interstitial H in amorphous In-Ga-Sn-Zn oxide (In:Ga:Sn:Zn = 2:1:1:2), electron chemical potential at the CBM, ½H2 as the reservoir; HISS (remark: a learned potential made the glass; not checked against measurements); standard deviation over samples of the lowest formation energy among all sites, charge +1 0.25 eV; sample-to-sample spread (1σ) in the formation energy at the most stable site for charge -1, taking only the hydride form for charge -1 0.36 eV
V_O in a-In-Ga-Zn-O (In:Ga:Zn = 2:1:2), electron chemical potential at the CBM, ½O2 as the reservoir; HISS (remark: a learned potential made the glass; not checked against measurements); standard deviation over samples of the lowest formation energy among all sites, charge +2 0.19 eV
amorphous tin zinc oxide (Sn:Zn = 1:2 in atomic ratio) with interstitial hydrogen, electron chemical potential at the CBM, ½H2 as the reservoir; HSE06 (remark: a learned potential made the glass; not checked against measurements); standard deviation over samples of the lowest formation energy among all sites, charge +1 0.11 eV; sample-to-sample spread (1σ) in the formation energy at the most stable site for charge -1, taking only the hydride form for charge -1 0.21 eV
amorphous indium magnesium oxide (In:Mg = 5:1 in atomic ratio) with interstitial hydrogen, electron chemical potential at the CBM, ½H2 as the reservoir; HISS (remark: a learned potential made the glass; not checked against measurements); standard deviation over samples of the lowest formation energy among all sites, charge +1 0.13 eV; sample-to-sample spread (1σ) in the formation energy at the most stable site for charge -1, taking only the hydride form for charge -1 0.13 eV